First-principles data

We ran DFT-r2SCAN on Nb2MoOs [Fm-3m] and found that its magnetization M is 0.00 μB per atom.
We ran r²SCAN+U on K2Ti2O5 (potassium dititanate) [C2/m] and found that its magnetization M is 0.00 μB per atom.
We ran r²SCAN+rVV10 on NaNbSe2 [P-6m2] and found that its magnetization M is 0.00 μB per atom.
We ran DFT-PBE on CrBO3 (chromium borate) [C2/c] and found that its magnetization M is 0.00 μB per atom.
When TlAu2SeBr [P21/m] is calculated with r²SCAN+rVV10, the magnetization M is 0.00 μB per atom.
We ran DFT-r2SCAN on ThMnNi4 [P63mc] and found that its magnetization M is 0.88 μB per atom.
When Na2Cu2ZrS4 [C2/m] is calculated with r²SCAN+rVV10, the magnetization M is 0.00 μB per atom.
When Fe4CrO8 [Cm] is calculated with r²SCAN+U, the magnetization M is 0.00 μB per atom.
When Nb5GaSn2 [I4/mcm] is calculated with DFT-PBE, the magnetization M is 0.00 μB per atom.
We ran DFT-PBE on ZnWO4 (zinc tungstate) [F-43m] and found that its magnetization M is 0.00 μB per atom.
When LiSrNbO4 [I-4] is calculated with DFT-HSE06, the magnetization M is 0.00 μB per atom.
When Zr2NbRu [P4/mmm] is calculated with DFT-r2SCAN, the magnetization M is 0.00 μB per atom.
When MgSeO4 (magnesium selenate) [Cmcm] is calculated with DFT-PBE, the magnetization M is 0.00 μB per atom.
We ran DFT-PBE on SiO2 (silica) [Imm2] and found that its magnetization M is 0.00 μB per atom.
We ran DFT-r2SCAN on Tl2MnSe4 [I-42d] and found that its magnetization M is 0.00 μB per atom.
When Cu2Mn2OSe2 [I4/mmm] is calculated with DFT-r2SCAN, the magnetization M is 0.00 μB per atom.
When Fe2(BO3)(CO3) [R32] is calculated with DFT-r2SCAN, the magnetization M is 0.00 μB per atom.
We ran r²SCAN+D4 on CH3SBr [P21] and found that its magnetization M is 0.00 μB per atom.
We ran DFT-r2SCAN on ThNi2Si2 [I4/mmm] and found that its magnetization M is 0.00 μB per atom.
When Pd3Au4Sn [P4mm] is calculated with DFT-r2SCAN, the magnetization M is 0.00 μB per atom.
When MnCrO4 [Cmcm] is calculated with r²SCAN+rVV10, the magnetization M is 0.83 μB per atom. Experimentally, Mn0.5Cr0.5O2 (alloy, orthorhombically distorted rutile, CaCl2 type, Pnnm) has a saturation moment per atom of 0.107 μB.
When XeO2F2 [Fmm2] is calculated with r²SCAN+D4, the magnetization M is 0.00 μB per atom.
When TlSc2F7 [I4/mmm] is calculated with DFT-r2SCAN, the magnetization M is 0.00 μB per atom.
We ran DFT-r2SCAN on LaSiPS2 [Cc] and found that its magnetization M is 0.00 μB per atom.